At the r²SCAN level, the (112̄0) surface of trigonal O6 Ta1 Ti2 (P3̄1m) (7.4 Å thick film) shows a mean distance to the nearest neighbour of 1.902 Å, a distance between the film's outermost nuclei of 7.048 Å and a shortest distance between two atoms of 1.836 Å. At the r2SCAN+D3(BJ)-ATM level, a Ba atom occupying a Rb lattice site in tetragonal Mg2 Na1 P2 Rb1 (P4mm) (on 1 of 8 sublattice sites) (remark: doubtful) shows a net spin moment of the cell of 0.499 μB and a largest spin moment on one atom of 0.054 μB. At the r2SCAN+SOC level, a neutral In-on-Hf antisite defect (site 2 of 2) in monoclinic Hf2 In1 Te4 (P2/m) (28-atom supercell, referenced to the pure elements) (remark: doubtful: it includes the strain energy of another functional's geometry) shows a formation energy of 1.28 eV. According to HSE12, the (112̄0) surface of hexagonal In1 Sn1 (P6̄m2) (9.7 Å thick film) has a work function of 4.02 eV. According to HSE06, the (100) surface of monoclinic F6 Fe1 Y1 (C2/m) (7.9 Å thick film) (remark: doubtful: it includes the strain energy of another functional's geometry) has a surface energy of 0.97 J/m2. At the r²SCAN level, the (100) surface of tetragonal Cd1 Ge1 K2 O4 (I4̄) (14.7 Å thick film) shows an electron affinity of 3.22 eV. According to EAM (force field), triclinic Fe1 Ni7 Pt4 (P1̄) has a bulk modulus of 198 GPa. According to r²SCAN, Ti3GaN (R-3m) has a calculated band gap of 0.00 eV. According to HSE06, the (110) surface of ScCuSe2 (C2/m) (11.1 Å film) has an ionization potential of 5.83 eV. According to r²SCAN, a Sn atom occupying an In lattice site in hexagonal Co1 In1 Ni2 Sb1 (P6̄m2) (on 1 of 6 sublattice sites) (remark: doubtful: it includes the strain energy of another functional's geometry) has a substitution energy of -0.55 eV. At the HSE06 level, the (100) surface of monoclinic Cd1 Hg1 S3 Zn1 (P2₁) (6.0 Å thick film) shows a surface energy of 0.33 J/m2. At the MACE-MPA-0 (machine-learned potential) level, tetragonal Ag1 Bi1 O1 Se1 (P4/nmm) shows a shear modulus (Hill average) of 22.68 GPa, a Young's modulus (Hill average) of 61.52 GPa, an elastic constant C11 of 123.2 GPa, an elastic constant C12 of 67.19 GPa, an elastic constant C13 of 48.34 GPa and an elastic constant C33 of 85.92 GPa.